First-principles data

Q: What does DFT-r2SCAN give for Y2Rh2Si in C2/c?
A: The resistivity times mean free path along worst axis is 33.1 ×10⁻¹⁶ Ω m².

Task: estimate the DFT-r2SCAN result for Mo5C2 in #15.
Answer: resistivity times mean free path along worst axis 17.1 ×10⁻¹⁶ Ω m²

Q: What does DFT-r2SCAN give for Ni4Ca3Si2 in #12?
A: The resistivity times mean free path along worst axis is 71.8 ×10⁻¹⁶ Ω m².

Q: What does DFT-r2SCAN give for Ti5Co6Al in Immm?
A: The resistivity times mean free path along worst axis is 24.7 ×10⁻¹⁶ Ω m² and the spin polarisation of current is 76 %.

Task: estimate the DFT-r2SCAN result for Sn8Au3Ba3 in #12.
Answer: resistivity times mean free path along worst axis 67.3 ×10⁻¹⁶ Ω m²

Task: estimate the DFT-r2SCAN result for Mn4Sc2Si3C3 in #15.
Answer: resistivity times mean free path along worst axis 38.9 ×10⁻¹⁶ Ω m² and spin polarisation of current 4 %

Task: estimate the DFT-r2SCAN result for FeB in Cmcm.
Answer: resistivity times mean free path along worst axis 10.5 ×10⁻¹⁶ Ω m² and spin polarisation of current 11 %

Q: What does DFT-r2SCAN give for Al3Ba in #51?
A: The resistivity times mean free path along worst axis is 54.8 ×10⁻¹⁶ Ω m².

Q: What does DFT-r2SCAN give for U3CrLi4S8 in #12?
A: The resistivity times mean free path along worst axis is 978 ×10⁻¹⁶ Ω m² and the spin polarisation of current is 100 %.

Q: What does DFT-r2SCAN give for AgCuPd2 in #123?
A: The resistivity times mean free path along worst axis is 13.2 ×10⁻¹⁶ Ω m².

Task: estimate the DFT-r2SCAN result for AlAg2Mg6 in #71.
Answer: resistivity times mean free path along worst axis 19.2 ×10⁻¹⁶ Ω m²

Task: estimate the DFT-r2SCAN result for SmMgGa in P-62m.
Answer: resistivity times mean free path along worst axis 198 ×10⁻¹⁶ Ω m²

Task: estimate the r2SCAN+rVV10 result for Bi4YLa3 in #65.
Answer: resistivity times mean free path along worst axis 174 ×10⁻¹⁶ Ω m²

Task: estimate the DFT-r2SCAN result for AlSrSi in #187.
Answer: resistivity times mean free path along worst axis 28.7 ×10⁻¹⁶ Ω m²

Q: What does DFT-r2SCAN give for RhPd2Cu9 in P4/mmm?
A: The resistivity times mean free path along worst axis is 9.62 ×10⁻¹⁶ Ω m².

Q: What does DFT-r2SCAN give for Mg2PtIn8 in P4/mmm?
A: The resistivity times mean free path along worst axis is 16.0 ×10⁻¹⁶ Ω m².

Q: What does DFT-r2SCAN give for Pd2As in #38?
A: The resistivity times mean free path along worst axis is 14.2 ×10⁻¹⁶ Ω m².

Task: estimate the DFT-r2SCAN result for PtV12Ge3 in #47.
Answer: resistivity times mean free path along worst axis 21.7 ×10⁻¹⁶ Ω m²

Task: estimate the DFT-r2SCAN result for Pt5RhNi6 in #71.
Answer: resistivity times mean free path along worst axis 7.25 ×10⁻¹⁶ Ω m² and spin polarisation of current 22 %

Task: estimate the DFT-r2SCAN result for Y2Ni4RhGe3 in P-4m2.
Answer: resistivity times mean free path along worst axis 25.3 ×10⁻¹⁶ Ω m²

Task: estimate the DFT-r2SCAN result for NiAgTe in #129.
Answer: resistivity times mean free path along worst axis 18.5 ×10⁻¹⁶ Ω m²

Q: What does DFT-r2SCAN give for Rh6Hf5Sc in #65?
A: The resistivity times mean free path along worst axis is 8.31 ×10⁻¹⁶ Ω m².

Task: estimate the r2SCAN+rVV10 result for La4SrSb5 in #71.
Answer: resistivity times mean free path along worst axis 52.2 ×10⁻¹⁶ Ω m²

Task: estimate the DFT-r2SCAN result for Ni16MgLa2 in #160.
Answer: resistivity times mean free path along worst axis 20.0 ×10⁻¹⁶ Ω m² and spin polarisation of current 63 %